Calculated properties

r²SCAN+U predicts that Cr$_{2}$VO$_{6}$ (space group P$\bar{1}$) has a computed least direct gap of 0.24 eV.
r²SCAN+U predicts that Mg2MnWO6 (space group R3, #146) has a computed least direct gap of 2.49 eV.
HSE06 predicts that Y$_{7}$Te$_{8}$I$_{5}$ (space group Cm) has a computed least direct gap of 1.81 eV.
r2SCAN gives Cs$_{2}$HfW(CN)$_{6}$ (space group Fm$\bar{3}$m) a computed least direct gap of 1.42 eV.
HSE06 gives CsSnAs (space group P6$_{3}$mc) a computed least direct gap of 0.68 eV.
HSE06 predicts that Mg$_{2}$P$_{2}$O$_{7}$·2H$_{2}$O (space group C2) has a computed least direct gap of 7.81 eV.
r2SCAN predicts that CeMgSi$_{2}$Te$_{6}$ (space group R3) has a computed least direct gap of 0.64 eV.
HSE06 predicts that K2ThI6 (space group P-31m) has a computed least direct gap of 4.35 eV.
HSE06 gives Bi$_{3}$InSn$_{2}$Se$_{8}$ (space group C2/m) a computed least direct gap of 0.73 eV.
HSE06 predicts that potassium tricyanomethanide (space group P$\bar{6}$m2) has a computed least direct gap of 2.67 eV.
r²SCANh gives chalcopyrite copper gallium sulfide a computed least direct gap of 2.03 eV, a density of 4.41 g/cm³ and an energy above competing phases of -97 meV/atom. Experiment gives it a band gap of 2.43 eV and a density of 4.35 g/cm³ (chalcopyrite).
r²SCAN+D4 gives LiOH·H$_{2}$O (space group Cm) a computed least direct gap of 5.61 eV.
r²SCANh predicts that LuBeTaO$_{5}$ (space group C2/c) has a computed least direct gap of 5.09 eV, a computed band gap with spin-orbit coupling of 5.05 eV, a density of 8.33 g/cm³ and an energy above competing phases of 116 meV/atom.
r²SCANh predicts that Fr$_{2}$SiS$_{3}$ (space group P4$_{2}$/m) has a computed least direct gap of 3.64 eV, a density of 4.22 g/cm³ and an energy above competing phases of 25 meV/atom.
HSE06 gives KMg$_{4}$As$_{3}$ (space group R$\bar{3}$m) a computed least direct gap of 1.57 eV.
HSE06 gives BiPdO$_{2}$Br (space group Cmcm) a computed least direct gap of 2.62 eV.
HSE06 predicts that AlHTe (space group P3m1) has a computed least direct gap of 3.89 eV and a density of 3.01 g/cm³.
HSE06 predicts that Tl$_{5}$AsS$_{4}$ (space group Cm) has a computed least direct gap of 1.55 eV.
r²SCAN+rVV10 gives Be4OF6 (space group P63mc) a computed least direct gap of 9.19 eV.
PBE0 predicts that Tl$_{3}$ScF$_{6}$ (space group P2$_{1}$/c) has a computed least direct gap of 6.04 eV, a computed band gap with spin-orbit coupling of 5.70 eV, a density of 6.43 g/cm³ and an energy above competing phases of -4 meV/atom.
r²SCAN+rVV10 predicts that 3R-zirconium dichloride has a computed least direct gap of 1.58 eV.
HSE06 gives CsAu$_{2}$TaS$_{4}$ (space group P2) a computed least direct gap of 2.73 eV.
r²SCAN+U gives CrMoF6 (space group P21/c) a computed least direct gap of 2.60 eV.
HSE06 predicts that MgSn$_{2}$Cl$_{6}$ (space group R3) has a computed least direct gap of 4.63 eV.